Q: What does Boltzmann equation in r2SCAN+rVV10 give for HgAl2Te4 (space group I-4)?
A: The share of the lattice thermal conductivity that is tunnelling between modes at 300 K by the Boltzmann equation in r2SCAN is 2.00 %, the ratio of the best direction's lattice thermal conductivity to the worst's at 300 K by the Boltzmann equation in r2SCAN is 1.05, the lattice thermal conductivity in its worst direction at 300 K by the Boltzmann equation in r2SCAN is 1.83 W/(m K), the mean width of the phonons, as a share of their frequency, at 300 K by the Boltzmann equation in r2SCAN is 1.30 % and the mean lattice thermal conductivity in r2SCAN with dispersion forces at 300 K is 1.89 W/(m K).

Q: What does r2SCAN+rVV10 give for a (114)-oriented GaGe2Sb surface (space group I-42d)?
A: The surface energy is 0.86 J/m2.

Task: estimate the r2SCAN meta-GGA result for ScNb2O6 (space group P2_1/c).
Answer: energy above competing phases 45 meV/atom and states at Fermi level 0.17 per eV per atom

Q: What does phonons at Γ and the response to a field (r2SCAN) give for ordered ZnTe0.5S0.5 (space group Cm)?
A: The static permittivity, as AMSET was given it is 10.0 and the polar phonon's effective energy is 33 meV.

Q: What does HSE06 hybrid DFT give for AgGaSnSe4 (space group I-4)?
A: The calculated least direct gap is 1.83 eV.

Task: estimate the r2SCAN meta-GGA result for a (101)-oriented Sc4O4TeS2 surface (space group Amm2) (remark: may be polar).
Answer: surface energy 0.54 J/m2

Q: What does r2SCAN meta-GGA give for La2NiOsO6 (space group P21/c)?
A: The energy of formation is -2.46 eV/atom.

Task: estimate the HSE06 hybrid DFT result for ordered Cd0.75Zn0.25Te (space group P-43m).
Answer: calculated least direct gap 1.70 eV